DFT results

crystal; symmetry; case; functional; remark; result
fragmentation of an isolated In(O2CH)2 molecule into In(O2CH)⁻ and O2CH upon electron attachment; -; -; B2GP-PLYP-D3(BJ)//ωB97X-D3(BJ); not checked against measurements; thermochemical threshold at 0 K 1.97 eV
a-ZrO2 between two TiN(001) contacts; -; "O atom (bonded to 2 Zr at 1.94 to 2.02 Å with an angle of 110°; 3.8 Å into the amorphous ZrO2 from the electrode's outer plane) in a stack"; r²SCAN ΔSCF; "atoms' shifts narrowly missed their lab check; one small model of the interface; the stack has a lower, rebuilt form; the oxide's binding energies are probably too high"; EB(O 1s) relative to EF, calibrated to one measured peak 529.87 eV
hexagonal GaN; P6_3mc; wurtzite structure, in uniaxial strain normal to (0001), lateral lattice held; r2SCAN; -; "separation of the gallium–nitrogen neighbours most extended by the load at 0% applied tensile strain 1.955 Å; separation of the gallium–nitrogen neighbours most extended by the load at 1.2% applied tensile strain 1.970 Å; separation of the gallium–nitrogen neighbours most extended by the load at 3% applied tensile strain 1.994 Å; separation of the gallium–nitrogen neighbours most extended by the load at 6% applied tensile strain 2.043 Å; separation of the gallium–nitrogen neighbours most extended by the load at 9% applied tensile strain 2.103 Å; separation of the gallium–nitrogen neighbours most extended by the load at 12% applied tensile strain 2.187 Å"
gaseous Si(NMe2)3(OEt); -; name: tris(dimethylamino)(ethoxy)silane; PBE0-D3(BJ)//ωB97X-D3(BJ); not checked against measurements; "IE_v 7.39 eV; adiabatic IP 6.94 eV"
amorphous In-Ga oxide (In:Ga = 1:5); -; "O vacancy (charge +1; the missing O was bonded to 1 In and 2 Ga; nearest metals Ga at 2.1 Å, In at 2.1 Å, Ga at 2.6 Å, Ga at 2.9 Å and Ga at 3.4 Å)"; r2SCAN; "not checked against measurements; a learned potential made the glass; it may ionize in a larger cell; this form is never the stable one in HSE06"; "standard deviation σ of the entire In, Ga and H hyperfine pattern in ESR 292.8 mT; rms width of the whole ESR spectrum from In, Ga and H hyperfine coupling with the dominant nucleus omitted 36.8 mT; fractional spin participation ratio in a supercell of approximately 180 atoms 0.078"
a-SiO2 (4.1 OH/nm²); -; "reaction O-H* + SiH(NMe2)3 → O-SiH(NMe2)2* + HNMe2 (SiH(NMe2)3 = tris(dimethylamino)silane) at a full inhibitor layer of (dimethylamino)trimethylsilane (bound by SiMe3(NMe2) + H* → SiC3H9* + C2H7N; 2.8 per nm²), less one molecule per cell,, 1.45 nm² cell"; ωB97M-V//r²SCAN+rVV10; "not checked against measurements; a higher saddle may lie on the way; an unconfirmed saddle; one patch of a glass that a learned potential made; the slab has a lower form"; "energy of the transition state with respect to the separated reactants 0.09 eV; Ea from the adsorbed state 0.89 eV; ΔETS, inhibited minus uninhibited surface, each at its best site 0.76 eV"
W_2 on clean distorted-cubic TaN(100); -; lowest flat-lying form; PBEsol; a soft, vacancy-free slab, unlike the real crystal; "minimum W–W distance within the cluster 2.38 Å; nearest-neighbor distance to a surface N atom 1.95 Å; overall charge state of the cluster from Bader charge analysis 0.08 e; net Hirshfeld spin moment of the cluster 0.0 Bohr magnetons; E_adh (vs. isolated cluster at its as-adsorbed geometry, positive if bound) 7.96 eV"
2-atom Co cluster adsorbed on Si(111) whose top Si atoms each carry one CH3; -; lowest form found, unreacted with the surface; PBEsol; "the same calculation in r2SCAN+rVV10 missed its lab check; an atom lies within the surface; may include a change of the surface itself; a much lower form may have been missed; the flat form isn't level"; "energy gain per atom on clustering of isolated adatoms (positive if clustering is favorable) 0.28 eV; binding energy of one atom to the rest of the adsorbed cluster, relative to an isolated adatom (positive if bound) 0.56 eV"
free-standing (100) slab of monoclinic (P21/c) ZrO2 with 6 cation layers; -; with 1 H2O taken up on each face per 28 Å² cell; r²SCAN+rVV10; not checked against measurements; "average bond length d_avg between surface OH and its 2 coordinating cations 2.12 Å; avg. OH Bader charge (at the surface, bound to 2 cations) -0.67 e"
aqueous Si(OSiH3)(OH)2-OSiH3 + HF2⁻ reaction (Si–O cleavage, SiO2 cluster model); -; 3 further explicit waters, etchant at 1 mol/L, associative path; r²SCAN-D4/SMD//B3LYP-D4; this method missed its lab check; "Gibbs energy change ΔG for forming the prereaction complex from the separated reactants at 25 °C 3.2 kJ/mol; activation free energy ΔG‡ from the isolated reactants to TS1 at 25 °C (H transfer with formation of the Si-F bond) 37.2 kJ/mol; Gibbs free energy at 25 °C of adduct intermediate Int1 referenced to the infinitely separated reactants 25.2 kJ/mol; Gibbs free energy of the second intermediate (adduct) relative to the separated reactants at 25 °C 32.1 kJ/mol; Gibbs free energy of TS3 (Si-O bond cleavage) relative to the separated reactants at 25 °C 35.1 kJ/mol; free energy of the product complex with respect to the isolated reactants at 25 °C 5.6 kJ/mol"
the gas-phase reaction AsH2(OiPr) → AsH2 + OiPr; -; -; r²SCAN-D4//PBE0-D3(BJ); not checked against measurements; bond strength as the dissociation enthalpy at T = 298 K 258.9 kJ/mol
hexagonal ReB2; P63/mmc; -; r²SCAN with spin–orbit coupling; not checked against measurements; "a-axis ρ₀λ figure of merit in the constant-mean-free-path approximation 17.7 ×10⁻¹⁶ Ω m²; resistivity–mean free path product for transport along c, constant-λ approximation 6.34 ×10⁻¹⁶ Ω m²; direction-averaged ρ₀λ product (constant mean free path approximation) 11.1 ×10⁻¹⁶ Ω m²"
2H-WSe2; P63/mmc; Al on W's site; r²SCAN+rVV10 with HSE06 band edges; "a charge may not be stable; this method missed its lab check"; "trap level Et − Ev (2-/3-) 1.48 eV; trap depth Ec − Et (2-/3-) 0.03 eV"
H* + RuCl2(CO)3* → HCl* + RuCl(CO)3* on Ru/Si-terminated CsCl-type RuSi(110); -; -; harmonic transition-state theory on rev-vdW-DF2; this method missed its lab check on barriers; "log10 k_fwd (s⁻¹ per site, unit coverages) at 200 °C 3.4; log10 k_fwd (s⁻¹ per site, unit coverages) at 300 °C 5.2; log10 k_fwd (s⁻¹ per site, unit coverages) at 400 °C 6.4; log₁₀(k_−1/s⁻¹), reverse step, per site with θ = 1 for each reacting adsorbate, T = 300 °C 9.6"
In-Ga-Zn oxide (amorphous, 2:1:3 metal atomic ratio); -; "O atom (bonded to 1 In, 1 Ga and 2 Zn; 3.34 Å from the defect) at an O vacancy (charge 0; the missing O was bonded to 1 In, 1 Ga and 2 Zn; nearest metals Ga at 1.7 Å, In at 1.9 Å, Zn at 2.0 Å, Zn at 2.6 Å and Ga at 2.8 Å)"; HSE06 on r²SCAN geometries; "such values missed their lab check; a learned potential made the glass; it may ionize in a larger cell; the sign means little, as η is near 1"; ¹⁷O QCC (C_Q) -3.74 MHz
NiI⁺ + H + 2e⁻ channel in electron ionization of gaseous NiHI; -; -; ωB97M-V//ωB97X-D3(BJ); "not checked against measurements; a ground state's spin is unsure"; thermochemical threshold at 0 K 10.71 eV
monoclinic HfO2; -; substitutional Pb on the Hf site; r²SCAN with HSE06 band edges; -; "zero-phonon line energy E_ZPL for capture of a hole by the defect with charge -2 2.97 eV; Franck–Condon relaxation energy on hole trapping by the -2 charge state 0.81 eV; average vibrational quantum for hole capture by a center of charge -2 65 meV; Huang–Rhys factor S (lower bound, hole capture, q = -2) 12.5; crossing-point barrier for nonradiative multiphonon hole capture by the center in charge state -2 1.46 eV; luminescence band width at 300 K for capture of a hole by the defect with charge -2 0.58 eV"
oxygen-vacancy–nitrogen complex near the interface of an amorphous Al2O3 film on amorphous InGaZn4O7; -; 1.9 Å into the amorphous Al2O3 from interface 1; HSE06; "one site in one model; includes a wider rearrangement of the stack; this method missed its lab check"; ε(+4/0) − E_VBM, a-InGaZn4O7 1.86 eV
Si_3≡C• defect near the interface of SiO2 on the polar faces of 4H-SiC; -; 0.8 Å into the 4H-SiC from interface 2, the C face, (000-1), of 4H-SiC against SiO2, total charge 0, reaction: C-F + H2O → C-OH + HF; r²SCAN+rVV10 + transition-state theory with a kT/h prefactor; "one path at one site in one model; an end point may not be fully relaxed; the reactants have a lower arrangement; not checked against measurements"; "log10 of the ZPE-corrected forward rate constant in s⁻¹ at 125 °C -34.2; log10 of the ZPE-corrected forward rate constant in s⁻¹ at 400 °C -14.7"
beta-Si3N4; P63/m; Ti on Si's site, charge 0; r2SCAN; such values missed their lab check; "Si 2p binding energy shift from the defect-free crystal in the initial-state approximation, for one atom 3.1 Å from the defect centre (lower value of 2 site types at this distance) -0.11 eV; initial-state Si 2p core-level binding energy shift relative to the pristine crystal, averaged over 4 atoms at 3.1 Å from the defect center (higher value of 2 inequivalent site types at that distance) -0.04 eV; initial-state N 1s BE shift vs. pristine bulk (one atom, 3.2 Å from defect center) 0.15 eV; initial-state N 1s BE shift vs. pristine bulk (one atom, 3.4 Å from defect center) 0.07 eV"
isolated system of one neutral chromium atom and one neutral strontium atom; -; lowest electronic state found, classical scattering by the repulsive part of the potential, by centre-of-mass energy; scalar-relativistic ωB97M-V; not checked against measurements; "σMT(E = 100 eV) 3.92 Å²; σMT(E = 300 eV) 2.43 Å²; σMT(E = 1000 eV) 1.31 Å²; σMT(E = 3000 eV) 0.651 Å²"
gas-phase dissociative electron attachment e⁻ + GeMe2F2 → GeMeF2⁻ + CH3; -; -; B2GP-PLYP-D3(BJ)//ωB97X-D3(BJ); not checked against measurements; thermochemical threshold at 0 K 1.03 eV
beta-Ga2O3; C2/m; interstitial N atom, in its lowest form at each charge; HSE06; "the supercell may bias an open shell's anisotropy; not checked against measurements"; "ε(+1/0) − E_VBM at ΔV/V = -1.5% (hydrostatic) 2.141 eV; ε(+1/0) − E_VBM at ΔV/V = +1.5% (hydrostatic) 2.168 eV; (+1/0) charge transition level above the VBM at -2% biaxial strain in the (001) plane 2.320 eV; (+1/0) charge transition level above the VBM at +2% biaxial strain in the (001) plane 1.876 eV; thermodynamic transition level ε(+1/0) relative to the valence band maximum, uniaxial stress along [100] giving -1% strain 2.152 eV; thermodynamic transition level ε(+1/0) relative to the valence band maximum, uniaxial stress along [100] giving +1% strain 2.152 eV"
Lu2Ni12P7; P-6; r2SCAN structure; r²SCAN + Boltzmann transport with a constant mean free path; "this method missed its lab check; the bands' parts of the mean Hall coefficient nearly cancel, so unequal scattering could change even its sign; so anisotropic that a polycrystal's value can lie far from the mean"; "apparent charge-carrier density from the modulus of the mean Hall constant at 295 K 2.05 ×10²² cm⁻³; Hall mobility at 295 K divided by the mean free path in nm 1.08 cm2/V·s"